{"compound": "Ga₇AlP₃As₅", "space_group": "Cm", "system": "As-site S (site 4 of 5), substitution level 1/10", "method": "DFT (PBEsol)", "remark": "doubtful", "substitutional energy [eV]": 0.23}
{"compound": "La₆BiO₁₂", "space_group": "R3̄", "system": "O-site F (next to 1 Bi), substitution level 1/24", "method": "r2SCAN meta-GGA", "substitutional energy [eV]": -3.48}
{"compound": "W₃MoS₃Te₅", "space_group": "P1", "system": "S-site P (site 3 of 3), substitution level 1/6", "method": "HSE06 hybrid DFT", "remark": "doubtful: it includes the strain energy of another functional's geometry", "substitutional energy [eV]": 1.35}
{"compound": "Zr₄FeNi", "space_group": "I422", "system": "Fe-site Co, substitution level 1/4", "method": "DFT (PBEsol)", "substitutional energy [eV]": -0.40}
{"compound": "SnGe₈Si₃", "space_group": "P3m1", "system": "Ge-site P (site 1 of 8), substitution level 1/32", "method": "WC", "remark": "doubtful: it includes the strain energy of another functional's geometry", "substitutional energy [eV]": 0.29}
{"compound": "Nb3WMo4", "space_group": "P4/mmm", "system": "V substituting for W, 1 in 4", "method": "r2SCAN meta-GGA", "substitutional energy [eV]": -0.02}
{"compound": "Sc₂Ge₃S₃Te₃", "space_group": "R3m", "system": "Sc-site Mn (3-fold site), substitution level 1/6", "method": "rVV10", "substitutional energy [eV]": 2.56}
{"compound": "Mo₃S₃Se₂Te", "space_group": "P3m1", "system": "Te-site Sb, substitution level 1/4", "method": "r2SCAN+D3(BJ)", "substitutional energy [eV]": 0.90}
{"compound": "Sn₈Ge₃Si₅", "space_group": "Pm", "system": "Sn-site Ga (site 2 of 8), substitution level 1/16", "method": "HSE06 hybrid DFT", "substitutional energy [eV]": -0.22}
{"compound": "K2HgSiTe4", "space_group": "I-42m", "system": "Al substituting for Hg, 1 in 4", "method": "MACE-MPA-0 (machine-learned potential)", "substitutional energy [eV]": -0.85}
{"compound": "LaRh₂B₂N", "space_group": "I4/mmm", "system": "N-site Cl, substitution level 1/5", "method": "HSE06 hybrid DFT", "substitutional energy [eV]": 1.91}
{"compound": "Ruddlesden-Popper Ba₂ZrO₄", "space_group": "I4/mmm", "system": "Zr-site Co, substitution level 1/5", "method": "DFT (PBEsol)", "remark": "doubtful", "substitutional energy [eV]": 7.98}